Formula, Space group, Method, Remark, Formation energy per atom [eV atom⁻¹]
Al4NP2As, P3m1, MS2, doubtful: it includes the strain energy of another functional's geometry, -0.63
Sr2Tl2Se5, Ima2, BLYP, doubtful: it includes the strain energy of another functional's geometry, -0.93
HfTiSi2O8, I-4m2, vdW-DF2, -, -3.15
UFeGa, P-62m, PET-OMat-S (machine-learned potential), -, -0.23
Sc2Zr6AsP3, Amm2, TM, doubtful: it includes the strain energy of another functional's geometry, -1.07
NiPt2AgAl4, Pmmm, HSE, -, -0.72
Sr2RuMnO6, P4/mcc, GGA-PBEsol, doubtful, -2.13
In7PBi4Sb2, R3m, r²SCAN, doubtful: it includes the strain energy of another functional's geometry, -0.12